Calculated properties

GeCl3⁻ formation by gas-phase elimination of atomic Cl from GeCl4⁻ by ωB97M-V//ωB97X-D3(BJ) (remark: not checked against measurements) -> dissociation energy at 0 K 1.82 eV